interstitial Sn in amorphous Ru50Ta50 (largest-void insertion with ionic relaxation, mean of the per-site values) was studied in r2SCAN (remark: not checked against measurements; a learned potential made the glass; other atoms move most in some hops; some hops end in hardly any well), where its solution energy at the easiest hop's saddle (against bulk Sn) equals 2.13 eV.

interstitial Pd in amorphous Ru50Ta50 (largest-void insertion with ionic relaxation, mean of the per-site values) was studied in r2SCAN (remark: not checked against measurements; a learned potential made the glass; other atoms move most in some hops), where its solution energy at the easiest hop's saddle (against bulk Pd) equals 1.21 eV.

interstitial Rh in amorphous Ni55W45 (largest-void insertion with ionic relaxation, mean of the per-site values) was studied in r2SCAN (remark: not checked against measurements; a learned potential made the glass; other atoms move most in some hops; some hops don't start from their lowest state), where its solution energy at the easiest hop's saddle (against bulk Rh) equals 1.82 eV.

Within PBEsol on r2SCAN geometries, interstitial Rh in amorphous Ru50Ta50 (largest-void insertion with ionic relaxation, mean of the per-site values) (remark: not checked against measurements; a learned potential made the glass; other atoms move most in some hops) is found to have a solution energy at the easiest hop's saddle (against bulk Rh) of 0.87 eV.